First-principles data

r2SCAN meta-GGA gives a Ge vacancy near the interface of SiO2 on Si0.75Ge0.25(110) strained to Si (2.8 Å into the Si0.75Ge0.25 from interface 1, at a site bonded to 4 Si, Fermi level at the VBM of Si0.75Ge0.25, against Ge) (remark: one site in one model; the defect moves or rebonds away from this site; its rebonding leaves an atom further out short of a bond; not converged with the cell's size; not checked against measurements) an E^f (q = -3) of 5.12 eV. optB88-vdW//rev-vdW-DF2 predicts that c-C5H5 on the Ir(100) slab (remark: the same calculation in rev-vdW-DF2 missed its lab check) has a formation energy relative to CH₄(g) and H₂(g) of 3.01 eV. RPBE//rev-vdW-DF2 gives Zr(C₂H₄)F₃ on aluminum-terminated D0₂₃-structured ZrAl₃(110) (remark: the same calculation in rev-vdW-DF2 missed its lab check) a formation energy w.r.t. Zr(s) + CH₄(g) + HF(g) + H₂(g) of -3.81 eV. r2SCAN+rVV10//rev-vdW-DF2 predicts that SiH3 adsorbed on Si-terminated CoSi2(111) precovered with 2.7 (Cp) per nm² (1.49 nm² cell) (remark: the same calculation in rev-vdW-DF2 missed its lab check on clean surfaces; the search may have missed a lower arrangement of the layer) has a formation energy relative to SiH₄(g) and H₂(g) of -0.51 eV. HISS predicts that a Si vacancy near the interface in a HfO₂/SiO₂/Si(001) stack (SiO₂ on the upper Si(001) face, interface 1, 4.4 Å into the Si, site with 4 Si bonds, EF = E_VBM(Si), μ from Si) (remark: one site in one model; the defect moves or rebonds away from this site; not converged with the cell's size; not checked against measurements) has an E^f (q = +2) of 4.00 eV. r2SCAN+rVV10//rev-vdW-DF2 predicts that Al(C₂H₅)₃F on the Al/Ru-terminated (110) surface of RuAl (remark: the same calculation in rev-vdW-DF2 missed its lab check; a bond is so stretched that an adsorbate may be little more than its pieces; some starts fell apart, so it may be short-lived; the slab's lower magnetic state isn't used) has a formation energy w.r.t. Al(s) + CH₄(g) + HF(g) + H₂(g) of 0.86 eV. r2SCAN+rVV10//rev-vdW-DF2 predicts that Al(dmap)(CH3) adsorbed on Al/Ni-terminated NiAl(110) precovered with 3.2 Al(CH3) per nm² (0.94 nm² cell, dmap: 1-dimethylamino-2-propoxide) (remark: the same calculation in rev-vdW-DF2 missed its lab check on clean surfaces) has a formation energy w.r.t. Al(s) + CH₄(g) + H₂O(g) + NH₃(g) + H₂(g) of 2.37 eV and a change in adsorption energy relative to the clean surface (positive = weaker binding) of 0.14 eV. RPBE//rev-vdW-DF2 gives CH₂ adsorbed on Si-terminated MnP-structured RhSi(011) (b < a < c) precovered with 12.6 Si nm⁻² (slab area 1.58 × 10⁻¹⁴ cm² per cell) (remark: the same calculation in rev-vdW-DF2 missed its lab check on clean surfaces; the search may have missed a lower arrangement of the layer) a formation energy relative to CH₄(g) and H₂(g) of 0.59 eV and a change in adsorption energy relative to the clean surface (positive = weaker binding) of -0.74 eV. HSE06 hybrid DFT gives V_P near the interface of pseudomorphic In₀.₅Ga₀.₅P on GaAs(001) (3.5 Å into the In0.5Ga0.5P from interface 1, at a site bonded to 2 Ga + 2 In, Fermi level at the VBM of GaAs, against black P) (remark: one site in one model; not checked against measurements) an E^f (q = +1) of 2.16 eV, an E^f (q = 0) of 2.99 eV and an E^f (q = -1) of 3.84 eV. RPBE//rev-vdW-DF2 gives Ti(C6H6) adsorbed on Si/Ti-terminated C54-TiSi2(131) (axes a < b < c) (remark: the same calculation in rev-vdW-DF2 missed its lab check) a formation energy w.r.t. Ti(s) + CH₄(g) + H₂(g) of 6.00 eV. optB88-vdW//rev-vdW-DF2 gives CHOH adsorbed on Mo(321) in the presence of 1.2 preadsorbed ethylbenzene molecules per nm² (1.67 nm² cell, PhEt: ethylbenzene) (remark: the same calculation in rev-vdW-DF2 missed its lab check on clean surfaces) a formation energy (gas-phase references: CH₄, H₂O, H₂) of 0.86 eV. r2SCAN meta-GGA predicts that V_O defect in amorphous In-Si oxide, In/Si = 5/1 (site-averaged, Fermi level at the conduction band minimum (n-type limit), ½O₂ reference) (remark: a learned potential made the glass; not checked against measurements) has a defect formation energy E^f[X^q] for q = +2 of 2.59 eV. r2SCAN meta-GGA predicts that interstitial C near the interface of SiO2 on 4H-SiC(11-20) (4.6 Å into the amorphous SiO2 from interface 2, bonded to 1 O + 1 Si at charge +2, bonded to 1 O + 2 Si at charge -2, Fermi level at the VBM of 4H-SiC, against graphite) (remark: one site in one model; includes a wider rearrangement of the stack; its rebonding leaves an atom further out short of a bond; not converged with the cell's size; not checked against measurements) has an E^f (q = +2) of 3.49 eV. HSE06 hybrid DFT predicts that a single H trapped at an O vacancy in amorphous In–W–O with an In:W cation ratio of 5:1 (mean over 4 sites with 3 In around the site, Fermi level at the conduction band minimum, against ½O2 and ½H2) (remark: a learned potential made the glass; not checked against measurements; single trapped electrons weren't searched, and may be lower in hybrids) has a defect formation energy E^f[X^q] for q = +1 of 3.04 eV. RPBE//rev-vdW-DF2 predicts that SiH₃SiHSiH₃ on the CH₃-modified TaSi₂(101̄2) slab (silicon termination, initial CH₃ surface density 7.9 per nm²) (slab area 1.53 × 10⁻¹⁴ cm² per cell) (remark: the same calculation in rev-vdW-DF2 missed its lab check on clean surfaces; the surface itself rearranges; the layer rearranges into a higher form than its reference, and a lower one may exist; an adsorbed state may be short-lived; the layer has a lower arrangement that the search missed) has a formation energy relative to SiH₄(g) and H₂(g) of 1.85 eV. optB88-vdW//rev-vdW-DF2 predicts that the NH₂NH adsorbate on the Rh(111) slab with a pre-existing adlayer of 1.3 Cp rings/nm² (slab area 1.57 × 10⁻¹⁴ cm² per cell) (remark: the same calculation in rev-vdW-DF2 missed its lab check on clean surfaces) has a formation energy relative to NH₃(g) and H₂(g) of 0.69 eV.